First-principles data

MPB, on r²SCAN+rVV10 with the gap of HSE06 run on Hg2CdS3 (Cc) finished: min. pitch of two adjacent waveguides operating at 1550 nm = 1313 nm
MPB, on r²SCAN with the gap of HSE06 run on Cs2Ge3In6Te14 (P-3m1) finished: min. pitch of two adjacent waveguides operating at 1550 nm = 1392 nm
MPB, on r²SCAN+rVV10 with the gap of HSE06 run on AsGeSe (Pnna) finished: min. pitch of two adjacent waveguides operating at 1550 nm = 1190 nm
MPB, on r²SCAN with the gap of HSE06 run on CdCu2GeS3Se (Cm) finished: min. pitch of two adjacent waveguides operating at 1550 nm = 1317 nm
MPB, on r²SCAN with the gap of HSE06 run on Zn3In2Se6 (R3) finished: min. pitch of two adjacent waveguides operating at 1550 nm = 1559 nm
MPB, on r²SCAN+rVV10 with the gap of HSE06 run on ordered GaSe0.75S0.25 (P63mc) finished: min. pitch of two adjacent waveguides operating at 1550 nm = 1468 nm
MPB, on r²SCAN with the gap of HSE06 run on Cd2ZnTe3 (Cc) finished: min. pitch of two adjacent waveguides operating at 1550 nm = 1404 nm